Calculated properties

| crystal | symmetry | functional | electronic DOS in a window of about ±0.2 eV centered on the Fermi energy [states/eV per atom] |
|---|---|---|---|
| V8Ir | I4/mmm | DFT (r2SCAN) | 1.093 |
| Ni3Ge | #59 | DFT (r2SCAN) | 0.621 |